First-principles data

Formula & Symmetry & Theory & Result \\
\hline
CaMnAs2 (calcium manganese arsenide) & P4/nmm & r2SCAN + spin-orbit coupling & mL(Mn) with spins along the c direction 0.018 μB; manganese orbital moment m_orb for S ∥ a 0.016 μB \\
V4CrRu5 & P4/mmm & r2SCAN + spin-orbit coupling & mL(Cr) with spins along the c direction -0.010 μB; chromium orbital moment m_orb for S ∥ a -0.001 μB \\
Fe3Al & I4/mmm & r2SCAN + spin-orbit coupling & mL(Al) with spins along the c direction -0.001 μB; aluminum orbital moment m_orb for S ∥ a -0.002 μB \\
FeNi2Rh intermetallic & I4/mmm & r2SCAN + spin-orbit coupling & mL(Fe) with spins along the c direction 0.053 μB; mL(Rh) with spins along the c direction 0.058 μB; iron orbital moment m_orb for S ∥ a 0.058 μB; rhodium orbital moment m_orb for S ∥ a 0.061 μB \\
RhPd2 & I4/mmm & r2SCAN + spin-orbit coupling & mL(Rh) with spins along the c direction 0.099 μB; mL(Pd) with spins along the c direction 0.052 μB; rhodium orbital moment m_orb for S ∥ a 0.104 μB; palladium orbital moment m_orb for S ∥ a 0.047 μB \\
Co6AlSi & P4/mmm & r2SCAN + spin-orbit coupling & mL(Al) with spins along the c direction -0.002 μB; mL(Si) with spins along the c direction -0.002 μB; aluminum orbital moment m_orb for S ∥ a -0.002 μB; silicon orbital moment m_orb for S ∥ a -0.003 μB \\
rhombohedral BiFeO3 & - & r2SCAN + spin-orbit coupling & mL(Fe) with spins along the c direction 0.018 μB; iron orbital moment m_orb for S ∥ a 0.018 μB \\
MnIrGe (manganese iridium germanide) & Pnma & r2SCAN + spin-orbit coupling & mL(Mn) with spins along the c direction 0.045 μB; mL(Ge) with spins along the c direction -0.008 μB; manganese orbital moment m_orb for S ∥ a 0.043 μB; iridium orbital moment m_orb for S ∥ a -0.001 μB \\